formula, symmetry, method, largest atomic moment [μB], magnetisation [T], lead of parallel spins over the best other order [meV per magnetic atom]
VNiLiF₇, C2, r²SCAN+U, 1.75, 0.00, -4.8
TiMnCl₅, C2/m, r²SCAN+U, 4.47, 0.00, -3
Ba4La2Ni3O10, Fmmm, r²SCAN+U, 1.58, 0.00, -144
Tl2Fe4O7, Cm, DFT (r2SCAN), 3.47, 0.00, -215